Simulation summary

Calculations on Zr replacing Hf adjacent to F replacing O in o-hafnium oxide (Pca2₁) (charge 0, spin 1/2, on the O site with 3 Hf at a mean 2.10 Å, about C1 symmetry, nucleus: Hf with 7 O at 2.05 to 2.20 Å, 3.35 Å from the atom with the most spin) with r²SCAN on HSE06 geometries (remark: hardly checked against measurements for such a metal; the electron may be partly the host's own; the isotropic part lacks core polarization) yield a Hf-177 isotropic HFCC of -9.90 MHz and an axial part (A∥ − A_iso)/2 of the ¹⁷⁷Hf hyperfine tensor of 0.94 MHz.